Relaxed structures from a DFT study of these cases:
- C on O's site with added F near the interface of amorphous HfO2 on amorphous InGaZnO4
- C on O's site near the interface of amorphous HfO2 on amorphous InGaZnO4

They can include metastable forms and reference structures, such as a clean host or a free molecule. Learned potentials proposed many of the starting structures, and made any amorphous part.

A periodic cell (CGa20Hf40In20O159Zn20, charge +3, net moment 1 μB), relaxed in r2SCAN:
260
Lattice="11 0 0 0 11 0 0 0 26.3517" pbc="T T T"
O 7.862 1.196 0.043
O 5.987 8.52 0.108
In 1.668 9.438 0.193
O 5.203 0.144 0.42
Ga 0.768 4.536 0.537
O 3.374 8.325 0.646
O 10.237 5.758 0.774
Zn 5.25 2.084 0.914
In 9.595 2.206 0.879
O 0.048 8.141 1.102
O 4.297 5.088 1.42
O 7.645 9.873 1.518
O 7.214 5.688 1.617
Zn 6.984 7.748 1.642
O 1.671 5.638 1.756
In 4.779 9.7 1.82
O 0.744 10.417 1.837
In 1.903 1.132 1.92
O 0.761 2.953 1.852
In 9.688 9.741 1.899
Zn 7.259 0.744 2.012
O 3.69 2.191 2.127
Ga 8.99 5.634 2.178
O 6.547 2.604 2.328
Zn 2.942 3.972 2.281
Zn 5.898 4.437 2.348
In 3.461 6.838 2.283
Ga 0.501 6.924 2.417
O 9.237 3.791 2.532
O 8.751 7.566 2.487
O 9.23 0.998 2.686
O 5.273 7.867 2.772
O 3.19 10.511 2.951
O 1.842 7.93 3.169
O 5.878 0.019 3.324
O 10.419 5.998 3.643
Ga 1.488 9.718 3.602
Zn 4.302 1.129 3.67
Zn 8.066 2.683 3.666
In 0.165 3.937 3.678
O 10.407 9.477 3.981
O 1.248 0.698 4.112
O 2.185 4.082 4.089
O 5.596 4.998 4.193
In 9.167 7.782 4.553
In 10.236 0.604 4.704
In 5.752 7.176 4.698
Ga 6.855 10.396 4.726
O 3.632 6.599 4.766
O 7.24 8.651 4.785
O 10.13 2.843 5.111
O 8.289 0.388 5.364
O 3.793 1.958 5.386
O 7.16 2.852 5.364
In 3.708 4.489 5.362
O 1.919 9.321 5.513
O 7.625 6.202 5.594
Ga 6.739 4.573 5.654
Ga 2.91 7.789 5.946
In 2.247 0.529 5.997
Zn 5.493 1.993 6.199
O 5.89 10.93 6.225
O 9.791 7.614 6.547
O 4.721 8.14 6.626
O 0.274 0.429 6.689
Ga 9.811 3.357 6.815
O 5.292 4.818 6.82
Zn 0.432 8.596 6.855
Ga 7.756 0.765 7.119
O 2.618 4.03 7.252
Ga 8.549 6.471 7.277
O 1.825 7.218 7.297
Ga 4.936 9.847 7.373
O 0.447 4.116 7.499
O 8.624 4.617 7.525
O 3.252 10.589 7.633
C 1.591 3.464 7.672
Zn 5.339 6.558 7.712
O 6.471 1.95 7.847
O 9.144 1.991 7.83
O 8.563 10.378 8.05
Zn 1.144 5.93 8.514
O 7.226 7.074 8.47
In 10.387 0.297 8.555
O 0.582 9.374 8.738
O 5.816 10.15 8.923
In 7.739 3.273 9.047
Zn 1.917 2.163 9.124
Ga 2.378 9.887 9.135
O 10.429 6.574 9.332
In 7.594 9.03 9.251
Zn 5.497 1.153 9.39
O 4.509 6.166 9.386
O 3.923 2.572 9.473
Ga 4.279 4.336 9.866
O 3.613 8.753 9.898
O 1.973 0.404 10.057
O 2.235 5.384 10.116
Ga 10.903 8.251 10.108
O 6.196 4.348 10.225
O 7.085 1.801 10.425
O 10.049 0.881 10.482
O 9.095 3.828 10.563
Ga 3.113 7.054 10.61
O 9.276 8.95 10.616
Ga 9.69 5.562 10.712
In 6.358 6.461 10.66
O 1.42 2.638 10.98
O 6.46 8.579 11.002
O 4.901 0.436 11.113
O 1.419 7.915 11.118
Ga 4.878 9.616 11.055
In 8.277 0.481 11.432
In 3.353 1.702 11.477
Zn 0.631 0.551 11.584
Ga 1.682 4.324 11.646
O 8.266 6.355 11.556
O 3.687 3.959 11.779
Zn 6.713 3.165 11.859
O 10.985 5.084 11.945
O 4.521 6.685 11.91
In 9.798 3.131 12.455
In 8.678 8.341 12.609
O 0.264 9.905 12.586
O 4.243 9.304 12.77
Ga 4.446 5.177 12.936
O 7.942 2.042 12.958
Ga 1.084 8.295 13.007
O 8.069 10.361 13.109
O 10.851 1.552 13.215
O 6.166 4.46 13.197
O 2.713 0.954 13.284
O 10.449 7.401 13.387
O 1.454 3.909 13.541
O 2.041 6.651 13.466
Zn 5.552 8.196 13.527
Zn 7.8 5.676 13.707
O 7.229 7.49 13.772
O 9.435 4.52 13.998
Zn 10.346 10.709 14.015
Hf 0.273 5.635 14.131
Zn 3.332 10.257 14.149
Hf 1.525 2.098 14.444
Hf 7.494 0.911 14.718
O 4.226 5.429 14.735
O 1.872 8.824 14.742
O 5.723 2.227 15.115
Hf 2.997 7.089 15.292
O 4.735 8.142 15.333
Hf 5.684 4.198 15.439
O 0.755 0.32 15.523
O 9.074 10.883 15.453
O 8.518 2.341 15.749
O 7.369 5.148 15.651
O 6.127 10.789 15.746
O 2.971 2.603 15.812
O 0.198 2.849 15.865
O 1.674 5.583 15.862
O 10.229 5.992 15.888
O 3.404 10.675 16.039
Hf 9.194 4.267 16.213
Hf 4.542 1.228 16.52
Hf 10.125 1.21 16.609
Hf 1.31 9.708 16.709
Hf 5.832 9.02 16.79
O 7.51 8.028 16.935
O 2.393 7.828 17.139
O 10.8 8.252 17.122
Hf 1.793 3.391 17.414
O 5.404 4.36 17.374
Hf 0.588 6.4 17.448
O 10.878 4.326 17.663
O 10.489 10.599 17.834
O 5.076 7.414 17.949
O 5.86 1.504 18.02
O 8.306 4.666 17.982
Hf 9.041 8.773 18.128
O 3.471 2.315 18.238
Hf 6.75 6.132 18.187
O 9.342 2.018 18.288
O 2.269 10.247 18.327
O 1.034 1.913 18.469
O 5.087 9.952 18.509
O 2.103 5.162 18.563
O 7.951 10.411 18.553
Hf 3.537 8.511 19
Hf 5.197 3.246 19.131
O 8.109 7.228 19.223
Hf 9.804 3.835 19.325
O 10.591 6.144 19.331
Hf 9.649 0.456 19.615
Hf 2.533 0.868 19.608
Hf 6.299 0.286 19.71
O 1.672 7.793 19.702
O 5.89 5.314 19.776
O 9.977 8.896 19.986
O 6.836 2.565 20.125
O 4.546 1.329 20.335
Hf 1.381 5.781 20.38
O 0.498 0.193 20.577
O 8.657 4.86 20.601
O 2.969 9.97 20.603
O 9.708 2.223 20.717
O 4.117 3.904 20.748
O 0.432 4.043 20.706
O 4.266 7.646 20.67
O 8.079 0.232 20.894
Hf 9.267 6.805 20.919
Hf 0.799 9.147 21.025
O 2.245 2.03 21.293
O 5.95 9.993 21.418
Hf 4.647 5.775 21.556
Hf 7.434 3.651 21.683
Hf 0.369 2.24 21.832
O 0.173 7.064 21.777
O 7.86 7.921 21.877
O 2.543 5.978 22.017
Hf 4.076 2.381 22.241
Hf 4.15 9.335 22.21
O 6.444 5.298 22.386
Hf 7.854 9.899 22.388
O 2.072 8.721 22.606
O 10.012 9.616 22.561
O 4.004 0.328 22.797
O 6.101 2.498 22.82
O 8.919 5.814 22.901
O 8.674 2.968 23.126
O 5.039 7.469 23.123
O 4.107 4.343 23.179
O 0.608 0.873 23.441
O 0.394 3.445 23.465
Hf 7.189 6.88 23.512
Hf 1.541 7.001 23.468
O 8.482 0.234 23.979
O 7.102 8.904 24.088
O 3.189 2.213 24.23
Hf 9.7 4.445 24.188
Hf 10.354 10.503 24.335
O 6.1 0.403 24.518
Hf 7.259 2.108 24.512
O 3.894 9.437 24.459
O 0.053 6.088 24.586
Hf 4.113 0.414 24.829
O 2.957 6.432 24.864
O 0.584 8.712 24.861
Hf 1.18 2.143 24.983
Hf 4.024 4.387 25.094
O 5.599 5.895 25.158
Hf 4.535 7.683 25.208
O 8.305 6.648 25.27
O 8.162 3.789 25.419
O 5.49 3.01 25.59
O 10.665 3.438 25.848
Hf 10.081 7.412 25.787
O 9.241 9.376 25.826
Hf 7.227 10.142 25.761
O 10.787 0.88 25.911
O 2.221 3.817 25.946
O 2.387 0.481 26.107
Zn 7.099 5.184 26.128

A periodic cell (CGa20Hf40In20O159Zn20, charge +4), relaxed in r2SCAN:
260
Lattice="11 0 0 0 11 0 0 0 26.3517" pbc="T T T"
O 7.843 1.164 0.052
O 5.971 8.494 0.119
In 1.661 9.463 0.135
O 5.219 0.129 0.406
Ga 0.781 4.487 0.501
O 3.372 8.349 0.54
O 10.26 5.723 0.731
In 9.596 2.167 0.817
Zn 5.218 2.052 0.931
O 0.064 8.098 1.078
O 4.309 5.031 1.281
O 7.643 9.826 1.508
O 7.205 5.664 1.554
O 1.683 5.587 1.712
Zn 6.943 7.712 1.658
O 0.732 2.882 1.778
In 4.767 9.681 1.791
In 9.701 9.719 1.799
O 0.745 10.392 1.79
In 1.919 1.111 1.943
Zn 7.23 0.68 2.029
In 3.443 6.816 2.023
Ga 8.983 5.613 2.099
O 3.712 2.156 2.22
Zn 3.02 3.958 2.286
Zn 5.901 4.425 2.296
O 6.482 2.556 2.402
O 9.228 3.774 2.443
Ga 0.52 6.877 2.394
O 8.734 7.515 2.44
O 9.202 0.984 2.641
O 5.163 7.822 2.76
O 3.176 10.498 2.874
O 1.899 7.866 3.095
O 5.87 10.902 3.345
Ga 1.541 9.668 3.541
Zn 8.053 2.663 3.557
In 0.103 3.848 3.581
O 10.408 5.961 3.61
Zn 4.328 1.052 3.777
O 10.385 9.429 3.893
O 2.103 4.037 3.98
O 1.182 0.634 4.081
O 5.606 5.136 4.061
In 9.2 7.794 4.466
In 10.163 0.516 4.624
In 5.55 7.165 4.714
O 7.202 8.481 4.74
Ga 6.807 10.257 4.763
O 10.251 2.719 5.076
O 3.495 6.519 5.099
O 8.18 0.422 5.282
O 7.583 3.28 5.341
O 1.988 9.324 5.393
O 3.874 1.387 5.589
Ga 6.229 4.434 5.613
In 2.987 4.574 5.673
In 2.087 0.419 6.012
Ga 2.822 7.866 6.126
O 6.795 6.113 6.299
Ga 9.134 3.307 6.365
O 6.015 10.686 6.381
O 1.758 2.654 6.55
O 9.615 7.539 6.483
O 0.06 10.88 6.602
O 4.743 4.115 6.658
O 4.637 8.182 6.726
Zn 0.204 8.784 6.914
Ga 7.542 0.689 7.053
Zn 4.665 2.203 7.109
Ga 8.416 6.433 7.334
O 1.614 7.46 7.418
Ga 4.792 9.884 7.456
O 9.057 1.961 7.64
C 1.561 3.241 7.646
O 1.729 4.532 7.612
O 8.834 4.649 7.617
Zn 5.471 6.658 7.702
O 3.077 10.51 7.743
O 6.44 1.98 7.868
O 8.421 10.408 8.101
In 10.252 0.344 8.471
O 7.339 7.142 8.692
Zn 1.362 6.191 8.82
O 0.439 9.5 8.888
In 7.941 3.167 9.09
O 5.635 10.135 9.066
O 3.98 2.545 9.186
O 4.72 5.935 9.231
Zn 1.742 2.2 9.28
Ga 2.269 9.83 9.292
In 7.497 9.114 9.36
Zn 5.651 1.111 9.527
O 10.478 6.716 9.499
Ga 4.543 4.204 9.787
O 3.506 8.658 10.016
O 2.032 0.428 10.205
Ga 10.751 8.414 10.235
O 6.394 4.217 10.264
O 10.159 0.984 10.417
O 7.293 1.652 10.436
O 2.285 5.787 10.482
O 9.216 3.87 10.572
In 6.379 6.432 10.619
Ga 9.7 5.635 10.776
O 9.131 9.153 10.762
Ga 4.824 9.645 10.991
O 1.51 2.762 11.066
O 6.386 8.577 11.085
O 4.96 0.476 11.254
O 1.261 8.338 11.283
Ga 2.924 7.356 11.376
In 8.52 0.409 11.536
In 3.373 1.703 11.499
Zn 0.648 0.543 11.638
O 3.873 3.869 11.633
O 8.252 6.395 11.619
Ga 1.757 4.464 11.679
Zn 6.828 3.067 11.88
O 10.996 5.122 12.007
O 4.654 6.627 11.974
In 9.858 3.2 12.475
O 4.001 9.14 12.636
O 10.922 10.029 12.678
In 8.589 8.424 12.756
Ga 4.555 5.052 12.887
O 8.089 2.048 12.981
Ga 0.888 8.504 13.132
O 10.968 1.662 13.209
O 6.245 4.372 13.224
O 7.922 10.418 13.212
O 2.729 0.93 13.298
O 2.099 6.825 13.283
O 10.386 7.444 13.444
Zn 5.471 8.097 13.374
O 1.637 4.039 13.537
Zn 7.774 5.697 13.696
O 7.165 7.5 13.853
O 9.459 4.589 14.015
Hf 0.262 5.701 14.119
Zn 3.37 10.233 14.126
Zn 10.406 10.938 14.193
Hf 1.639 2.208 14.43
O 4.227 5.447 14.658
O 1.8 8.885 14.743
Hf 7.546 0.952 14.771
O 5.79 2.252 15.136
Hf 3.011 7.152 15.21
O 4.718 8.213 15.229
Hf 5.65 4.219 15.457
O 0.831 0.402 15.563
O 9.114 10.974 15.575
O 7.329 5.2 15.665
O 8.629 2.425 15.763
O 3.091 2.686 15.796
O 0.332 2.919 15.824
O 1.668 5.697 15.764
O 6.169 10.829 15.774
O 10.234 6.059 15.887
O 3.462 10.682 16
Hf 9.163 4.359 16.208
Hf 4.589 1.233 16.517
Hf 10.228 1.332 16.703
Hf 5.828 9.034 16.73
Hf 1.297 9.751 16.727
O 7.52 8.082 16.914
O 2.414 7.871 17.079
O 10.811 8.292 17.125
Hf 1.827 3.416 17.397
O 5.384 4.374 17.382
Hf 0.608 6.444 17.425
O 10.874 4.336 17.632
O 5.068 7.423 17.871
O 10.51 10.637 17.858
O 5.875 1.522 18.026
O 8.294 4.701 17.985
Hf 9.042 8.814 18.114
O 3.464 2.325 18.244
Hf 6.747 6.16 18.175
O 9.321 2.036 18.341
O 2.311 10.273 18.302
O 1.016 1.898 18.354
O 2.109 5.2 18.507
O 5.112 9.954 18.474
O 7.967 10.444 18.586
Hf 3.554 8.522 18.954
Hf 5.205 3.259 19.131
O 8.108 7.26 19.202
Hf 9.809 3.867 19.316
O 10.596 6.156 19.302
Hf 9.63 0.468 19.649
Hf 2.539 0.878 19.597
O 1.671 7.809 19.645
Hf 6.303 0.289 19.707
O 5.876 5.346 19.753
O 9.983 8.904 19.974
O 6.837 2.575 20.129
O 4.549 1.33 20.321
Hf 1.391 5.799 20.349
O 0.506 0.215 20.558
O 0.463 4.045 20.65
O 8.653 4.88 20.581
O 4.261 7.65 20.621
O 2.966 9.982 20.575
O 9.697 2.257 20.742
O 4.114 3.913 20.729
O 8.065 0.252 20.931
Hf 9.275 6.822 20.891
Hf 0.81 9.154 20.992
O 2.254 2.046 21.269
O 5.95 9.979 21.395
Hf 4.663 5.782 21.53
Hf 7.479 3.628 21.684
O 0.189 7.065 21.741
Hf 0.382 2.255 21.82
O 7.868 7.916 21.871
O 2.554 5.978 21.984
Hf 4.089 2.393 22.222
Hf 4.145 9.339 22.172
O 6.463 5.277 22.353
Hf 7.832 9.888 22.394
O 9.997 9.615 22.531
O 2.074 8.719 22.574
O 4.01 0.335 22.765
O 6.117 2.498 22.822
O 8.939 5.789 22.874
O 8.692 2.942 23.148
O 5.042 7.457 23.059
O 4.125 4.347 23.163
O 0.611 0.867 23.414
O 0.415 3.453 23.439
Hf 1.562 6.992 23.439
Hf 7.209 6.84 23.485
O 8.476 0.203 23.991
O 7.071 8.862 24.097
O 3.205 2.213 24.2
Hf 9.715 4.434 24.182
Hf 10.359 10.489 24.301
O 3.91 9.441 24.403
O 6.108 0.378 24.496
Hf 7.262 2.087 24.512
O 0.083 6.075 24.554
Hf 4.126 0.414 24.794
O 2.988 6.438 24.84
O 0.585 8.706 24.825
Hf 1.2 2.118 24.96
Hf 4.04 4.375 25.081
O 5.635 5.894 25.093
Hf 4.576 7.69 25.127
O 8.34 6.603 25.235
O 8.189 3.746 25.44
O 5.492 2.982 25.605
O 10.682 3.402 25.804
Hf 10.104 7.387 25.756
O 9.249 9.354 25.821
Hf 7.223 10.117 25.756
O 10.796 0.842 25.88
O 2.235 3.796 25.91
O 2.405 0.493 26.081
Zn 7.102 5.154 26.074

A periodic cell (CGa20Hf40In20O159Zn20, charge +4), relaxed in r2SCAN:
260
Lattice="11 0 0 0 11 0 0 0 26.3517" pbc="T T T"
O 7.86 1.061 0.062
O 6.032 8.459 0.109
In 1.685 9.363 0.199
O 4.417 5.746 0.428
O 5.183 0.11 0.469
Ga 0.87 4.42 0.651
O 3.398 8.325 0.665
In 9.498 2.213 0.829
Zn 5.213 2.036 0.914
O 10.384 5.691 0.873
O 0.138 8.04 1.141
O 7.207 5.568 1.601
Zn 6.982 7.636 1.603
O 7.653 9.801 1.562
In 4.763 9.634 1.818
In 1.877 1.047 1.895
O 1.814 5.463 1.919
In 9.694 9.612 1.905
O 0.732 10.325 1.867
Zn 7.252 0.649 2.017
O 0.848 2.927 2.005
In 3.605 6.68 2.119
O 3.666 2.138 2.164
Ga 9.002 5.583 2.158
O 6.606 2.514 2.259
Zn 6.047 4.306 2.448
O 8.746 7.495 2.443
O 9.236 3.751 2.541
Ga 0.607 6.818 2.457
Zn 2.824 3.795 2.631
O 9.214 0.992 2.73
O 5.321 7.83 2.768
O 3.183 10.446 2.98
O 4.445 4.886 3.227
O 1.947 7.831 3.191
O 5.87 10.972 3.392
Ga 1.504 9.602 3.593
Zn 4.253 1.032 3.687
Zn 8.092 2.586 3.694
O 10.437 5.977 3.673
In 0.066 3.907 3.756
O 10.363 9.37 4.035
O 1.213 0.589 4.112
O 2.003 3.964 4.467
In 9.093 7.617 4.556
In 10.21 0.525 4.682
In 5.772 7.369 4.725
O 7.416 6.057 4.818
Ga 6.883 10.452 4.791
O 3.761 6.777 4.94
O 7.311 8.729 4.982
O 6.754 3.061 5.053
O 9.945 2.859 5.157
In 3.727 4.704 5.199
O 8.246 0.582 5.375
O 3.736 1.794 5.432
O 1.883 9.259 5.597
Ga 6.958 4.647 5.873
In 2.158 0.475 5.991
Zn 5.472 2.017 6.113
Ga 2.992 7.857 6.162
O 5.957 10.981 6.335
O 5.284 5.051 6.589
O 9.729 7.502 6.562
O 0.2 0.518 6.69
Ga 9.794 3.474 6.849
O 4.788 8.262 6.801
Zn 0.394 8.422 6.766
Ga 7.79 0.831 7.16
O 2.264 3.983 7.2
O 8.178 4.61 7.318
O 1.885 7.178 7.445
C 2.19 2.887 7.492
Ga 4.932 9.974 7.472
O 10.667 4.88 7.593
Zn 5.54 6.644 7.736
O 3.213 10.64 7.676
O 6.504 2.062 7.778
Ga 9.18 6.244 7.779
O 9.158 2.114 7.92
O 8.566 10.49 8.147
Zn 1.117 5.765 8.507
O 7.422 7.016 8.528
In 10.438 0.383 8.624
O 0.44 9.22 8.617
O 4.047 2.881 9.018
Ga 2.2 9.809 9.025
O 5.82 10.274 9.041
In 7.678 3.281 9.091
In 7.628 9.023 9.216
Zn 5.409 1.333 9.273
O 4.504 6.287 9.318
Zn 2.554 1.783 9.419
O 10.24 6.603 9.433
O 1.38 0.331 9.662
Ga 4.279 4.484 9.839
O 3.5 8.827 9.867
O 2.28 5.309 10.109
Ga 10.839 8.291 10.117
O 6.188 4.473 10.187
O 6.824 1.841 10.523
Ga 3.086 7.091 10.526
O 4.133 0.562 10.564
O 9.914 1.082 10.551
O 9.257 9.058 10.648
O 8.857 3.897 10.716
In 6.362 6.551 10.69
Ga 4.843 9.774 10.839
Ga 9.616 5.579 10.884
O 6.406 8.639 10.912
O 1.784 2.45 11.121
O 1.366 7.869 11.065
In 8.177 0.549 11.429
Zn 0.599 0.667 11.526
Ga 1.732 4.231 11.648
O 8.242 6.47 11.666
O 3.828 4.006 11.786
O 4.458 6.789 11.847
Zn 6.814 3.38 11.865
O 0.013 4.95 11.89
In 3.69 1.875 12.039
In 9.763 3.114 12.542
O 0.291 9.946 12.515
In 8.747 8.458 12.667
O 4.557 9.783 12.675
O 7.918 2.099 12.955
Ga 4.471 5.35 12.952
Ga 1.115 8.323 12.979
O 7.822 10.398 13.05
O 10.949 1.598 13.211
O 6.199 4.639 13.176
O 10.493 7.405 13.327
O 2.077 6.695 13.447
O 1.546 3.939 13.544
Zn 5.769 8.612 13.492
O 2.879 0.977 13.602
Zn 7.813 5.825 13.806
O 7.296 7.658 13.853
O 9.456 4.581 13.992
Zn 10.532 10.756 14.04
Hf 0.323 5.657 14.154
Zn 3.474 10.183 14.281
Hf 1.533 2.158 14.554
Hf 7.464 0.925 14.699
O 1.908 8.893 14.685
O 4.25 5.499 14.753
O 5.673 2.258 15.026
O 4.709 8.332 15.18
Hf 3.032 7.16 15.294
O 9.109 10.915 15.32
Hf 5.689 4.224 15.435
O 0.779 0.361 15.552
O 8.476 2.358 15.747
O 7.373 5.193 15.668
O 6.128 10.823 15.736
O 1.676 5.663 15.825
O 2.959 2.69 15.894
O 0.143 2.859 15.874
O 10.239 6.014 15.876
Hf 9.213 4.282 16.228
O 3.433 10.693 16.167
Hf 10.075 1.209 16.602
Hf 4.545 1.283 16.552
Hf 5.813 9.04 16.797
Hf 1.309 9.742 16.772
O 7.5 8.075 16.928
O 2.391 7.882 17.112
O 10.8 8.269 17.122
O 5.403 4.265 17.343
Hf 1.813 3.398 17.528
Hf 0.603 6.429 17.459
O 10.9 4.349 17.652
O 5.038 7.383 17.809
O 10.502 10.622 17.806
O 5.862 1.466 18.032
O 8.317 4.66 17.966
Hf 9.037 8.776 18.143
Hf 6.758 6.126 18.164
O 9.355 2.018 18.294
O 3.484 2.291 18.291
O 2.23 10.259 18.39
O 7.982 10.437 18.549
O 1.035 1.964 18.594
O 2.13 5.188 18.558
O 5.133 9.893 18.555
Hf 3.544 8.504 19.029
Hf 5.23 3.221 19.172
O 8.112 7.213 19.199
Hf 9.84 3.818 19.327
O 10.59 6.141 19.311
Hf 9.671 0.448 19.644
Hf 2.568 0.855 19.696
O 5.843 5.309 19.694
O 1.664 7.788 19.675
Hf 6.321 0.254 19.762
O 9.986 8.954 19.968
O 6.862 2.512 20.149
O 4.574 1.288 20.375
Hf 1.391 5.794 20.39
O 0.515 0.198 20.615
O 8.643 4.814 20.552
O 4.279 7.6 20.64
O 3.01 9.938 20.614
O 0.449 4.042 20.706
O 9.694 2.231 20.76
O 4.166 3.846 20.786
O 8.117 0.192 20.92
Hf 9.268 6.731 20.914
Hf 0.798 9.147 21.039
O 2.273 2.016 21.371
O 5.989 9.947 21.445
Hf 4.682 5.73 21.584
Hf 7.534 3.556 21.721
O 0.175 7.046 21.745
O 7.899 7.862 21.842
Hf 0.385 2.248 21.87
O 2.561 5.952 21.992
Hf 4.124 2.352 22.316
O 6.525 5.226 22.273
Hf 4.185 9.247 22.25
Hf 7.896 9.808 22.391
O 2.084 8.708 22.597
O 10.069 9.579 22.57
O 4.026 0.245 22.83
O 6.16 2.432 22.859
O 8.979 5.703 22.868
O 5.089 7.416 23.08
O 8.705 2.934 23.247
O 4.159 4.307 23.202
Hf 1.547 6.983 23.448
O 0.612 0.844 23.461
O 0.413 3.424 23.513
Hf 7.251 6.76 23.525
O 8.503 0.159 24.004
O 7.247 8.788 24.112
O 3.249 2.134 24.289
Hf 9.716 4.44 24.306
Hf 10.381 10.462 24.36
O 3.947 9.288 24.5
O 6.109 0.325 24.566
Hf 7.29 2.019 24.558
O 0.109 6.046 24.604
O 2.964 6.368 24.713
Hf 4.114 0.26 24.848
O 5.887 5.867 24.847
O 0.6 8.663 24.869
Hf 1.214 2.098 25
Hf 4.032 4.383 25.162
O 8.475 6.386 25.267
Hf 4.593 7.457 25.283
O 8.279 3.605 25.62
O 5.585 3.079 25.678
Hf 10.148 7.332 25.826
Hf 7.264 10.043 25.776
O 10.791 0.856 25.938
O 10.763 3.395 25.921
O 9.288 9.293 25.894
O 2.294 3.719 26.026
O 2.38 0.404 26.131
Zn 6.991 4.96 26.124
